{"compound": "monoclinic HfO2", "system": "Ti-N pair (Ti_Hf–N_O), charge -1, on the O site with 4 Hf at 2.14 to 2.25 Å, atom: Ti with 1 N at 1.94 Å and 6 O at 1.96 to 2.35 Å, part of the defect", "method": "r2SCAN ΔSCF", "remark": "such values missed their lab check, which had only other elements", "Ti 2p BE shift referenced to the titanium-on-hafnium defect with charge 0 [eV]": -0.96, "initial-state Ti 2p binding-energy shift with respect to the Ti_Hf defect with charge 0 [eV]": -0.85, "final-state contribution to the Ti 2p core-level shift relative to Ti on the Hf site in charge state 0 [eV]": -0.11}